Relaxed structures from a DFT study of a neutral Al atom on C's site in H-covered diamond(111)

They can include metastable forms and reference structures, such as a clean host or a free molecule. Learned potentials proposed many of the starting structures, and made any amorphous part.

A slab (AlC191H32), relaxed in r2SCAN+rVV10 with the first 48 atoms held:
224
Lattice="10.0618 0 0 -5.0309 8.7138 0 0 0 25" pbc="T T F"
H 1.258 0.726 6
H 3.773 0.726 6
H 6.289 0.726 6
H 8.804 0.726 6
H 0 2.905 6
H 2.515 2.905 6
H 5.031 2.905 6
H 7.546 2.905 6
H -1.258 5.083 6
H 1.258 5.083 6
H 3.773 5.083 6
H 6.289 5.083 6
H -2.515 7.261 6
H 0 7.261 6
H 2.515 7.261 6
H 5.031 7.261 6
C 1.258 0.726 7.08
C 3.773 0.726 7.08
C 6.289 0.726 7.08
C 8.804 0.726 7.08
C 0 2.905 7.08
C 2.515 2.905 7.08
C 5.031 2.905 7.08
C 7.546 2.905 7.08
C -1.258 5.083 7.08
C 1.258 5.083 7.08
C 3.773 5.083 7.08
C 6.289 5.083 7.08
C -2.515 7.261 7.08
C 0 7.261 7.08
C 2.515 7.261 7.08
C 5.031 7.261 7.08
C 0 0 7.594
C 2.515 0 7.594
C 5.031 0 7.594
C 7.546 0 7.594
C -1.258 2.179 7.594
C 1.258 2.179 7.594
C 3.773 2.179 7.594
C 6.289 2.179 7.594
C -2.515 4.357 7.594
C 0 4.357 7.594
C 2.515 4.357 7.594
C 5.031 4.357 7.594
C -3.773 6.535 7.594
C -1.258 6.535 7.594
C 1.258 6.535 7.594
C 3.773 6.535 7.594
C 0 0 9.133
C 2.515 0 9.134
C 5.031 0 9.133
C 7.546 0 9.133
C -1.257 2.178 9.133
C 1.258 2.179 9.134
C 3.773 2.179 9.134
C 6.289 2.178 9.133
C -2.515 4.357 9.133
C 0 4.357 9.134
C 2.515 4.357 9.134
C 5.031 4.357 9.134
C -3.773 6.536 9.134
C -1.257 6.535 9.133
C 1.258 6.535 9.133
C 3.773 6.535 9.133
C 0 1.453 9.647
C 2.515 1.453 9.648
C 5.031 1.452 9.647
C 7.546 1.452 9.646
C -1.257 3.63 9.647
C 1.258 3.631 9.648
C 3.773 3.631 9.648
C 6.288 3.63 9.647
C -2.515 5.809 9.646
C 0.001 5.809 9.647
C 2.515 5.809 9.647
C 5.03 5.809 9.647
C -3.774 7.988 9.647
C -1.258 7.988 9.646
C 1.258 7.988 9.646
C 3.773 7.988 9.646
C 0.001 1.453 11.188
C 2.515 1.453 11.19
C 5.031 1.452 11.187
C 7.547 1.452 11.186
C -1.257 3.63 11.187
C 1.259 3.63 11.19
C 3.772 3.63 11.19
C 6.288 3.63 11.187
C -2.515 5.809 11.185
C 0.001 5.809 11.187
C 2.515 5.809 11.188
C 5.03 5.809 11.188
C -3.774 7.989 11.188
C -1.258 7.988 11.187
C 1.258 7.988 11.186
C 3.773 7.988 11.187
C 1.257 0.728 11.703
C 3.773 0.727 11.702
C 6.289 0.726 11.699
C 8.804 0.726 11.7
C 0.001 2.904 11.703
C 2.515 2.905 11.706
C 5.03 2.904 11.702
C 7.547 2.904 11.699
C -1.257 5.083 11.698
C 1.259 5.082 11.703
C 3.771 5.082 11.703
C 6.288 5.083 11.698
C -2.516 7.262 11.698
C 0 7.262 11.699
C 2.515 7.261 11.7
C 5.03 7.262 11.7
C 1.258 0.729 13.246
C 3.773 0.727 13.243
C 6.289 0.726 13.238
C 8.804 0.727 13.24
C 0.002 2.905 13.246
C 5.03 2.904 13.243
C 7.547 2.904 13.238
C -1.257 5.083 13.235
C 1.259 5.081 13.246
C 3.771 5.082 13.246
C 6.289 5.084 13.235
C -2.516 7.261 13.235
C 0.001 7.261 13.238
C 2.515 7.261 13.24
C 5.029 7.263 13.24
C 2.515 2.905 13.252
C -2.516 4.359 13.747
C -1.26 6.535 13.747
C 6.287 6.536 13.749
C -0.001 0.002 13.756
C 2.515 0 13.753
C 5.031 0 13.753
C 7.546 0 13.753
C -1.257 2.179 13.754
C 1.26 2.181 13.77
C 3.772 2.179 13.765
C 6.288 2.178 13.753
C -0.001 4.358 13.756
C 2.514 4.354 13.77
C 5.03 4.357 13.753
C 1.258 6.535 13.754
C 3.771 6.535 13.755
C -0.002 0.003 15.296
C 7.546 0 15.292
C -1.259 2.18 15.294
C 1.259 2.183 15.323
C 3.776 2.177 15.311
C 6.291 2.178 15.29
C -2.515 4.359 15.282
C -0.002 4.358 15.294
C 2.512 4.354 15.323
C 5.037 4.359 15.287
C -3.774 6.536 15.285
C -1.259 6.534 15.282
C 1.256 6.535 15.293
C 3.77 6.536 15.296
C -2.514 8.708 15.287
C 0.002 8.712 15.29
C -0.002 1.456 15.816
C 2.517 1.45 15.836
C 5.032 1.451 15.81
C 7.546 1.453 15.805
C -1.265 3.635 15.801
C 1.248 3.636 15.849
C 3.775 3.63 15.836
C 6.291 3.633 15.799
C -2.52 5.812 15.798
C -0.007 5.814 15.801
C 2.511 5.809 15.816
C 5.028 5.812 15.804
C -3.777 7.989 15.804
C -1.259 7.985 15.799
C 1.257 7.988 15.805
C 3.771 7.989 15.807
C 2.539 1.323 17.348
C -1.291 3.637 17.343
C 6.314 3.634 17.339
C 3.897 3.676 17.347
C -2.52 5.812 17.344
C -0.022 5.836 17.343
C 5.042 5.822 17.344
C -3.779 7.971 17.344
C -1.247 7.964 17.339
C 5.044 1.445 17.352
C -0.01 1.46 17.359
C 7.546 1.453 17.35
C 1.148 3.695 17.39
C 2.503 5.814 17.359
C 1.257 7.987 17.35
C 3.77 7.99 17.353
C 3.788 0.684 17.84
C 6.293 0.724 17.839
C 8.8 0.727 17.842
C -0.065 2.93 17.847
C 5.074 2.912 17.84
C 7.539 2.911 17.831
C -1.274 5.092 17.831
C 1.203 5.127 17.847
C 6.289 5.087 17.833
C -2.518 7.259 17.833
C -0.009 7.264 17.83
C 2.512 7.265 17.842
C 5.026 7.264 17.839
C 1.246 0.712 17.852
C 3.779 5.1 17.852
Al 2.491 2.917 18.44
H 3.807 0.648 18.945
H 6.294 0.723 18.943
H 8.794 0.726 18.946
H 5.114 2.914 18.945
H 7.538 2.918 18.935
H -1.272 5.091 18.936
H 6.291 5.084 18.937
H -2.515 7.259 18.937
H -0.016 7.262 18.935
H 2.51 7.27 18.946
H 5.034 7.26 18.943
H 1.226 0.672 18.957
H -0.121 2.914 18.954
H 3.804 5.137 18.957
H 1.188 5.183 18.954
H 2.562 2.878 20.027

A slab (AlC191H32), relaxed in r2SCAN+rVV10 with the first 48 atoms held:
224
Lattice="10.0618 0 0 -5.0309 8.7138 0 0 0 25" pbc="T T F"
H 1.258 0.726 6
H 3.773 0.726 6
H 6.289 0.726 6
H 8.804 0.726 6
H 0 2.905 6
H 2.515 2.905 6
H 5.031 2.905 6
H 7.546 2.905 6
H -1.258 5.083 6
H 1.258 5.083 6
H 3.773 5.083 6
H 6.289 5.083 6
H -2.515 7.261 6
H 0 7.261 6
H 2.515 7.261 6
H 5.031 7.261 6
C 1.258 0.726 7.08
C 3.773 0.726 7.08
C 6.289 0.726 7.08
C 8.804 0.726 7.08
C 0 2.905 7.08
C 2.515 2.905 7.08
C 5.031 2.905 7.08
C 7.546 2.905 7.08
C -1.258 5.083 7.08
C 1.258 5.083 7.08
C 3.773 5.083 7.08
C 6.289 5.083 7.08
C -2.515 7.261 7.08
C 0 7.261 7.08
C 2.515 7.261 7.08
C 5.031 7.261 7.08
C 0 0 7.594
C 2.515 0 7.594
C 5.031 0 7.594
C 7.546 0 7.594
C -1.258 2.179 7.594
C 1.258 2.179 7.594
C 3.773 2.179 7.594
C 6.289 2.179 7.594
C -2.515 4.357 7.594
C 0 4.357 7.594
C 2.515 4.357 7.594
C 5.031 4.357 7.594
C -3.773 6.535 7.594
C -1.258 6.535 7.594
C 1.258 6.535 7.594
C 3.773 6.535 7.594
C 0 0 9.133
C 2.516 0 9.134
C 5.031 0 9.133
C 7.546 0 9.133
C -1.258 2.178 9.134
C 1.258 2.178 9.134
C 3.773 2.178 9.134
C 6.289 2.178 9.134
C -2.515 4.357 9.133
C 0 4.357 9.134
C 2.516 4.357 9.133
C 5.031 4.357 9.134
C -3.773 6.535 9.134
C -1.258 6.535 9.134
C 1.258 6.535 9.133
C 3.773 6.535 9.134
C 0 1.452 9.647
C 2.515 1.452 9.648
C 5.031 1.452 9.647
C 7.546 1.452 9.647
C -1.258 3.631 9.647
C 1.258 3.631 9.647
C 3.773 3.631 9.647
C 6.289 3.631 9.647
C -2.516 5.809 9.647
C 0 5.809 9.647
C 2.515 5.809 9.647
C 5.031 5.809 9.647
C -3.773 7.988 9.647
C -1.258 7.988 9.647
C 1.257 7.988 9.647
C 3.773 7.988 9.647
C 0 1.452 11.187
C 2.516 1.452 11.189
C 5.031 1.452 11.187
C 7.546 1.452 11.188
C -1.258 3.631 11.187
C 1.258 3.63 11.187
C 3.773 3.63 11.187
C 6.289 3.631 11.187
C -2.516 5.809 11.187
C 0 5.809 11.188
C 2.515 5.809 11.187
C 5.031 5.809 11.188
C -3.773 7.988 11.187
C -1.258 7.988 11.187
C 1.257 7.988 11.187
C 3.774 7.988 11.187
C 1.257 0.727 11.703
C 3.773 0.727 11.704
C 6.287 0.727 11.701
C 8.805 0.727 11.701
C -0.002 2.906 11.699
C 2.515 2.905 11.703
C 5.031 2.906 11.699
C 7.546 2.905 11.702
C -1.259 5.084 11.702
C 1.258 5.082 11.701
C 3.772 5.082 11.702
C 6.288 5.084 11.703
C -2.516 7.261 11.699
C -0.001 7.263 11.701
C 2.515 7.262 11.699
C 5.031 7.263 11.702
C 1.258 0.727 13.246
C 3.773 0.726 13.245
C 6.287 0.726 13.241
C 8.806 0.727 13.241
C -0.001 2.905 13.235
C 2.515 2.904 13.246
C 5.031 2.905 13.236
C 7.546 2.904 13.243
C -1.258 5.084 13.243
C 1.258 5.082 13.241
C 3.772 5.082 13.242
C 6.288 5.084 13.244
C -2.515 7.261 13.236
C -0.001 7.263 13.241
C 2.515 7.262 13.236
C 5.031 7.263 13.242
C 0.001 0.002 13.76
C 5.028 0.002 13.76
C 7.545 0.001 13.751
C -1.256 2.18 13.755
C 1.248 2.184 13.756
C 3.779 2.183 13.758
C 6.283 2.179 13.756
C 0 4.355 13.755
C 2.514 4.355 13.76
C 5.027 4.355 13.757
C 7.544 4.358 13.757
C -3.773 6.54 13.757
C -1.261 6.54 13.756
C 1.257 6.536 13.751
C 3.772 6.536 13.751
C -2.517 8.706 13.758
C 0.001 0.002 15.304
C 2.518 0.006 15.3
C 5.03 0.001 15.304
C 7.546 0.001 15.286
C -1.255 2.179 15.295
C 1.262 2.176 15.299
C 3.769 2.173 15.3
C 6.283 2.177 15.296
C 0.001 4.354 15.295
C 2.514 4.355 15.304
C 5.027 4.353 15.297
C 7.545 4.358 15.296
C -3.772 6.541 15.297
C -1.26 6.541 15.296
C 1.257 6.536 15.286
C 3.772 6.536 15.287
C 0 1.449 15.827
C 5.024 1.446 15.832
C 2.51 1.456 15.771
C 7.544 1.457 15.792
C -1.259 3.632 15.808
C 1.26 3.632 15.828
C 3.761 3.629 15.831
C 6.282 3.631 15.81
C -2.519 5.815 15.81
C -0.005 5.809 15.792
C 2.513 5.813 15.803
C 5.029 5.81 15.797
C -3.778 7.999 15.831
C -1.256 7.997 15.832
C 1.258 7.988 15.802
C 3.769 7.989 15.803
C 7.545 1.458 17.32
C -0.006 5.808 17.32
C 2.511 5.822 17.345
C 5.035 5.807 17.324
C 1.266 7.983 17.344
C 3.76 7.985 17.345
C -0.051 1.44 17.39
C 5.081 1.431 17.398
C -1.265 3.635 17.354
C 6.286 3.633 17.356
C 1.243 3.681 17.39
C 3.782 3.666 17.392
C -2.518 5.81 17.356
C -3.799 7.963 17.391
C -1.214 7.955 17.398
Al 2.526 1.447 17.69
C 6.339 0.735 17.824
C 8.743 0.735 17.827
C 7.54 2.906 17.832
C -1.262 5.087 17.832
C 1.219 5.132 17.827
C 3.789 5.127 17.836
C 6.284 5.086 17.835
C 0.017 7.213 17.824
C 5.001 7.225 17.836
C 2.51 7.265 17.832
C -0.024 2.918 17.868
C 5.04 2.909 17.869
C -2.515 7.251 17.869
C 0.967 0.582 18.074
C 4.034 0.575 18.093
C 2.495 3.228 18.075
H 6.378 0.739 18.926
H 8.706 0.739 18.929
H 7.541 2.886 18.936
H -1.244 5.097 18.936
H 6.269 5.094 18.938
H 1.197 5.162 18.928
H 3.816 5.155 18.936
H 0.034 7.177 18.926
H 4.989 7.188 18.936
H 2.509 7.265 18.936
H -0.037 2.926 18.971
H 5.054 2.919 18.973
H -2.516 7.234 18.972
H 0.725 0.442 19.131
H 4.339 0.399 19.127
H 2.495 3.51 19.131

A slab (AlC191H32), relaxed in r2SCAN+rVV10 with the first 48 atoms held:
224
Lattice="10.0618 0 0 -5.0309 8.7138 0 0 0 25" pbc="T T F"
H 1.258 0.726 6
H 3.773 0.726 6
H 6.289 0.726 6
H 8.804 0.726 6
H 0 2.905 6
H 2.515 2.905 6
H 5.031 2.905 6
H 7.546 2.905 6
H -1.258 5.083 6
H 1.258 5.083 6
H 3.773 5.083 6
H 6.289 5.083 6
H -2.515 7.261 6
H 0 7.261 6
H 2.515 7.261 6
H 5.031 7.261 6
C 1.258 0.726 7.08
C 3.773 0.726 7.08
C 6.289 0.726 7.08
C 8.804 0.726 7.08
C 0 2.905 7.08
C 2.515 2.905 7.08
C 5.031 2.905 7.08
C 7.546 2.905 7.08
C -1.258 5.083 7.08
C 1.258 5.083 7.08
C 3.773 5.083 7.08
C 6.289 5.083 7.08
C -2.515 7.261 7.08
C 0 7.261 7.08
C 2.515 7.261 7.08
C 5.031 7.261 7.08
C 0 0 7.594
C 2.515 0 7.594
C 5.031 0 7.594
C 7.546 0 7.594
C -1.258 2.179 7.594
C 1.258 2.179 7.594
C 3.773 2.179 7.594
C 6.289 2.179 7.594
C -2.515 4.357 7.594
C 0 4.357 7.594
C 2.515 4.357 7.594
C 5.031 4.357 7.594
C -3.773 6.535 7.594
C -1.258 6.535 7.594
C 1.258 6.535 7.594
C 3.773 6.535 7.594
C 0 0 9.134
C 2.515 0 9.135
C 5.031 0 9.133
C 7.547 0 9.134
C -1.258 2.178 9.133
C 1.258 2.178 9.135
C 3.773 2.178 9.135
C 6.289 2.178 9.133
C -2.515 4.357 9.129
C 0 4.357 9.133
C 2.515 4.357 9.134
C 5.031 4.357 9.133
C -3.774 6.535 9.133
C -1.257 6.535 9.133
C 1.258 6.535 9.134
C 3.773 6.535 9.134
C 0 1.452 9.648
C 2.515 1.452 9.65
C 5.031 1.452 9.647
C 7.546 1.452 9.647
C -1.26 3.632 9.643
C 1.258 3.631 9.648
C 3.772 3.631 9.648
C 6.29 3.632 9.644
C -2.516 5.808 9.644
C 0 5.809 9.647
C 2.515 5.809 9.648
C 5.03 5.81 9.648
C -3.774 7.988 9.648
C -1.257 7.988 9.647
C 1.258 7.988 9.648
C 3.773 7.988 9.648
C -0.001 1.453 11.188
C 2.515 1.453 11.194
C 5.033 1.452 11.187
C 7.547 1.452 11.188
C -1.26 3.632 11.18
C 1.257 3.631 11.188
C 3.773 3.632 11.189
C 6.292 3.632 11.181
C -2.515 5.806 11.181
C 0 5.809 11.188
C 2.515 5.809 11.19
C 5.03 5.81 11.19
C -3.774 7.987 11.189
C -1.257 7.986 11.187
C 1.258 7.987 11.189
C 3.773 7.988 11.19
C 1.257 0.726 11.708
C 3.774 0.726 11.705
C 6.289 0.726 11.703
C 8.804 0.727 11.704
C -0.009 2.91 11.693
C 2.515 2.905 11.708
C 5.037 2.908 11.693
C 7.546 2.906 11.7
C -1.26 5.083 11.7
C 1.257 5.083 11.704
C 3.772 5.083 11.704
C 6.288 5.083 11.7
C -2.516 7.254 11.693
C 0 7.262 11.703
C 2.515 7.262 11.704
C 5.03 7.262 11.704
C 3.779 0.723 13.246
C 6.291 0.726 13.244
C 8.803 0.727 13.246
C -0.011 2.911 13.221
C 5.046 2.912 13.22
C 7.548 2.905 13.241
C -1.257 5.082 13.241
C 1.256 5.084 13.246
C 3.771 5.084 13.247
C 6.289 5.083 13.242
C -2.514 7.245 13.22
C 0.002 7.26 13.244
C 2.515 7.262 13.245
C 5.029 7.263 13.247
C 1.253 0.728 13.252
C 2.512 2.908 13.252
C -0.001 0.003 13.764
C 5.031 0 13.762
C 7.546 0.001 13.76
C 1.228 2.196 13.753
C 3.792 2.19 13.752
C 6.29 2.18 13.757
C 8.798 2.181 13.758
C -0.005 4.361 13.758
C 2.512 4.357 13.764
C 5.028 4.359 13.758
C 7.543 4.359 13.761
C -1.258 6.533 13.757
C 1.257 6.536 13.76
C 3.771 6.537 13.76
C 6.285 6.536 13.758
C -2.516 8.692 13.752
C 3.942 2.257 15.239
C -2.499 8.529 15.239
C -0.004 0.007 15.307
C 7.546 0.001 15.301
C 6.313 2.178 15.305
C 8.777 2.178 15.309
C 1.106 2.266 15.254
C -0.013 4.38 15.309
C 2.507 4.357 15.307
C 5.041 4.37 15.303
C 7.544 4.358 15.304
C -1.245 6.515 15.305
C 1.256 6.535 15.301
C 3.77 6.537 15.302
C 6.282 6.52 15.303
C 0.006 8.711 15.304
C -0.041 1.473 15.822
C 5.057 1.461 15.823
C 7.541 1.457 15.813
C -1.268 3.637 15.82
C 3.774 3.641 15.83
C 6.287 3.634 15.821
C 1.219 3.656 15.822
C -2.519 5.809 15.821
C -0.006 5.812 15.813
C 2.512 5.81 15.817
C 5.025 5.813 15.817
C -3.782 7.982 15.831
C -1.252 7.961 15.823
C 1.258 7.988 15.816
C 3.771 7.991 15.817
Al 2.499 1.462 16.034
C -0.013 1.46 17.396
C 5.033 1.456 17.398
C 7.541 1.456 17.359
C -1.267 3.636 17.368
C 1.245 3.638 17.396
C 3.771 3.635 17.4
C 6.286 3.635 17.368
C -2.52 5.81 17.368
C -0.006 5.812 17.359
C 2.511 5.812 17.364
C 5.027 5.811 17.36
C -3.778 7.988 17.4
C -1.26 7.984 17.398
C 1.255 7.989 17.364
C 3.769 7.991 17.364
C 2.512 7.264 17.85
C 6.296 0.73 17.855
C 8.787 0.732 17.856
C 2.514 1.453 17.859
C -0.016 2.914 17.873
C 5.034 2.911 17.872
C 7.541 2.908 17.852
C -1.264 5.087 17.852
C 1.245 5.095 17.856
C 3.775 5.094 17.855
C 6.284 5.086 17.852
C -2.52 7.256 17.872
C 0 7.253 17.855
C 5.022 7.255 17.855
C 1.2 0.703 18.021
C 3.821 0.699 18.021
C 2.507 2.966 18.021
H 6.317 0.725 18.957
H 8.764 0.726 18.959
H -0.031 2.922 18.978
H 5.048 2.919 18.977
H 7.54 2.903 18.957
H -1.259 5.09 18.957
H 1.238 5.117 18.959
H 3.782 5.114 18.958
H 6.28 5.088 18.956
H -2.519 7.239 18.977
H 0.015 7.238 18.957
H 5.009 7.239 18.958
H 2.512 7.264 18.954
H 4.093 0.541 19.089
H 0.93 0.551 19.09
H 2.504 3.276 19.09

A slab (AlC191H32), relaxed in r2SCAN+rVV10 with the first 48 atoms held:
224
Lattice="10.0618 0 0 -5.0309 8.7138 0 0 0 25" pbc="T T F"
H 1.258 0.726 6
H 3.773 0.726 6
H 6.289 0.726 6
H 8.804 0.726 6
H 0 2.905 6
H 2.515 2.905 6
H 5.031 2.905 6
H 7.546 2.905 6
H -1.258 5.083 6
H 1.258 5.083 6
H 3.773 5.083 6
H 6.289 5.083 6
H -2.515 7.261 6
H 0 7.261 6
H 2.515 7.261 6
H 5.031 7.261 6
C 1.258 0.726 7.08
C 3.773 0.726 7.08
C 6.289 0.726 7.08
C 8.804 0.726 7.08
C 0 2.905 7.08
C 2.515 2.905 7.08
C 5.031 2.905 7.08
C 7.546 2.905 7.08
C -1.258 5.083 7.08
C 1.258 5.083 7.08
C 3.773 5.083 7.08
C 6.289 5.083 7.08
C -2.515 7.261 7.08
C 0 7.261 7.08
C 2.515 7.261 7.08
C 5.031 7.261 7.08
C 0 0 7.594
C 2.515 0 7.594
C 5.031 0 7.594
C 7.546 0 7.594
C -1.258 2.179 7.594
C 1.258 2.179 7.594
C 3.773 2.179 7.594
C 6.289 2.179 7.594
C -2.515 4.357 7.594
C 0 4.357 7.594
C 2.515 4.357 7.594
C 5.031 4.357 7.594
C -3.773 6.535 7.594
C -1.258 6.535 7.594
C 1.258 6.535 7.594
C 3.773 6.535 7.594
C 5.031 0 9.136
C 7.546 0 9.136
C 1.258 2.178 9.134
C 3.775 2.179 9.132
C 6.289 2.178 9.136
C 8.802 2.179 9.132
C -0.001 4.358 9.132
C 2.517 4.358 9.132
C 5.033 4.358 9.131
C 7.544 4.358 9.131
C -1.258 6.535 9.136
C 1.258 6.536 9.136
C 3.773 6.535 9.136
C 6.289 6.533 9.131
C -2.515 8.712 9.132
C 5.03 8.712 9.132
C -0.002 1.451 9.644
C 2.518 1.451 9.644
C 5.032 1.452 9.65
C 7.546 1.452 9.65
C -1.264 3.635 9.641
C 1.258 3.633 9.644
C 3.779 3.634 9.641
C 6.288 3.631 9.649
C -2.516 5.809 9.649
C 0 5.81 9.65
C 2.516 5.81 9.65
C 5.031 5.809 9.649
C -3.773 7.981 9.641
C -1.257 7.987 9.65
C 3.773 7.987 9.65
C 1.258 7.988 9.651
C 2.52 1.449 11.181
C -0.004 1.45 11.181
C 5.032 1.452 11.193
C 7.546 1.452 11.193
C -1.267 3.636 11.174
C 1.258 3.635 11.181
C 3.782 3.635 11.175
C 6.288 3.631 11.194
C -2.515 5.809 11.194
C 0 5.81 11.193
C 2.515 5.81 11.193
C 5.031 5.809 11.194
C -3.773 7.978 11.175
C -1.257 7.987 11.193
C 1.258 7.988 11.195
C 3.773 7.987 11.193
C 1.258 0.702 11.677
C 3.774 0.725 11.706
C 6.289 0.726 11.709
C 8.803 0.726 11.706
C -0.023 2.918 11.675
C 2.536 2.916 11.677
C 5.031 2.905 11.706
C 7.545 2.906 11.706
C -1.26 5.084 11.706
C 1.257 5.084 11.706
C 3.774 5.084 11.706
C 6.288 5.084 11.711
C -2.516 7.261 11.706
C 0 7.262 11.709
C 2.515 7.262 11.709
C 5.031 7.261 11.706
C 1.26 0.717 13.2
C -0.01 2.91 13.198
C 2.524 2.907 13.2
C 3.775 0.725 13.253
C 6.289 0.726 13.254
C 8.803 0.727 13.253
C 5.03 2.903 13.254
C 7.546 2.904 13.254
C -1.257 5.084 13.254
C 1.257 5.084 13.253
C 3.771 5.082 13.254
C 6.288 5.084 13.256
C -2.514 7.264 13.254
C 0 7.262 13.254
C 2.515 7.262 13.254
C 5.031 7.264 13.254
C 1.252 2.182 13.547
C -0.003 0.005 13.766
C 2.52 0.004 13.769
C 5.032 -0.001 13.77
C 7.545 0 13.769
C 3.772 2.173 13.769
C 6.288 2.178 13.77
C 8.803 2.176 13.766
C -2.516 4.357 13.771
C 0.002 4.36 13.766
C 2.509 4.356 13.766
C 5.027 4.356 13.771
C -3.774 6.539 13.771
C -1.258 6.536 13.77
C 1.257 6.537 13.769
C 3.771 6.537 13.77
C 7.542 0 15.315
Al 1.267 2.173 15.313
C 3.813 2.159 15.337
C 6.289 2.177 15.319
C 8.769 2.169 15.332
C -0.009 4.392 15.332
C 2.519 4.373 15.327
C 5.028 4.357 15.317
C 7.543 4.359 15.318
C -3.775 6.538 15.317
C -1.257 6.536 15.319
C 1.256 6.54 15.315
C 3.774 6.535 15.315
C -2.478 8.689 15.337
C 0.006 8.711 15.316
C 5.019 8.703 15.327
C 5.056 1.455 15.834
C 7.513 1.455 15.836
C -1.269 3.637 15.844
C 3.774 3.628 15.841
C 6.284 3.632 15.831
C -2.519 5.812 15.831
C -0.019 5.837 15.837
C 2.518 5.832 15.84
C 5.028 5.811 15.83
C -3.77 7.989 15.841
C -1.247 7.965 15.834
C 1.254 7.99 15.831
C 3.755 7.974 15.84
C -0.205 1.356 15.947
C 2.693 1.35 15.941
C 1.239 3.857 15.947
C -0.038 1.436 17.446
C 5.037 1.451 17.395
C 7.535 1.452 17.394
C -1.266 3.636 17.391
C 3.773 3.633 17.39
C 6.284 3.634 17.379
C 1.253 3.672 17.446
C -2.52 5.812 17.379
C -0.005 5.82 17.394
C 2.514 5.817 17.395
C 5.028 5.811 17.379
C -3.775 7.987 17.39
C -1.253 7.983 17.395
C 1.256 7.989 17.383
C 3.766 7.985 17.395
C 2.557 1.429 17.451
C 1.257 0.716 17.901
C 3.802 0.71 17.937
C 6.284 0.728 17.878
C 8.767 0.712 17.933
C -0.019 2.916 17.904
C 2.524 2.911 17.901
C 5.032 2.908 17.874
C 7.535 2.909 17.875
C -1.267 5.09 17.875
C 1.252 5.123 17.933
C 3.774 5.088 17.873
C 6.284 5.086 17.865
C -2.518 7.259 17.874
C -0.004 7.265 17.878
C 2.511 7.264 17.878
C 5.028 7.259 17.873
H 1.248 0.69 19.004
H 3.878 0.666 19.04
H 6.285 0.72 18.982
H 8.706 0.679 19.036
H -0.039 2.927 19.007
H 2.543 2.931 19.004
H 5.037 2.914 18.979
H 7.53 2.914 18.979
H -1.274 5.093 18.979
H 3.782 5.089 18.977
H 6.284 5.086 18.97
H 1.25 5.191 19.036
H -2.521 7.252 18.979
H 0.004 7.268 18.982
H 2.506 7.267 18.982
H 5.03 7.251 18.977
